formula  space group  system  functional  remark  calculated electronic band gap [eV]  experiment
Ce₂Cl₅O₂  Cmmm, no. 65  under biaxial strain of -2.25% in the (010) plane, other dimensions fixed  DFT (PBEsol)  -  0.00  -
Ru3Sn4  R-3m  -  HSE06 hybrid DFT  -  0.00  -
AuNiPdZn₃  I4/mmm, no. 139  +0.75% equibiaxial strain in (110)  r2SCAN meta-GGA  -  0.00  -
HfCuGa2  Cmcm  at 4 GPa  HSE06 hybrid DFT  -  0.00  -
BaHgI₂O₂Pb  Cm, no. 8  -  HSE06 hybrid DFT  -  3.37  -
CoNiSi₃V  R3m, no. 160  -  r2SCAN meta-GGA  doubtful: the gap is so narrow that the bands may be crossed or inverted  0.12  -
Li₅PSe  P4/mmm, no. 123  -  r²SCAN0  -  2.96  -
F₂HLi  R3̄m, no. 166  -  DFT (PBEsol)  -  8.12  -
CH₄N₂O  Pnma, no. 62  -  HSE06+D3  -  6.91  -
Ir₃Te₄  R3̄m, no. 166  +1.6% equibiaxial strain in (112̄0)  DFT (PBEsol)  -  0.00  -
Sn3PbO8  Pm  -1% biaxial strain in the (001) plane  r2SCAN meta-GGA  -  0.98  -
CdMgZn3O5  P1  +1.2% uniaxial strain along [010]  HSE06 hybrid DFT  -  2.44  -
Cd₂SnTe₅Zn₂  Cm, no. 8  Cm ordering, 53% unlike pairs  DSH  -  1.32  -
CdMgSe₃Zn  P6₃mc, no. 186  -  GW (G0W0@HSE06)  -  2.61  -
B2 MnNi  -  uniaxial strain ∥ [001]: -2%  PBEsol+SOC  -  0.00  unstrained MnNi (L1_0, P4/mmm): band gap = 0 eV (a metal, no gap)
Fe₅Sc₄Zr  P4/mmm, no. 123  -  HSEsol  -  0.00  -
Pt3C  P6322  -  r2SCAN meta-GGA  -  0.00  -
Al₃InIr₄Rh₄Zn₄  P4̄2m, no. 111  -  HSE06 hybrid DFT  -  0.00  -
carbon dioxide  Pbcn, no. 60  P = 2 GPa  HISS  -  9.51  -
Sr3Al2O6  I4/mmm  +1.2% biaxial strain in the (100) plane  PBEsol+D3(BJ)  -  1.84  unstrained Sr3Al2O6 (Pa-3): band gap = 6.3 eV
B₃O₁₅P₃PbSr₂  C2, no. 5  uniaxial strain ∥ [100]: +1%  r2SCAN meta-GGA  -  5.56  -
silver tetracyanoborate  P4̄3m, no. 215  -0.8% equibiaxial strain in (001)  HSE06 hybrid DFT  -  6.04  -
CrKLiO₄  I4̄, no. 82  +2% equibiaxial strain in (001)  DFT-LDA  -  3.08  -
C₂H₃AuClN  P2₁/m, no. 11  -  r²SCAN+rVV10  -  3.56  -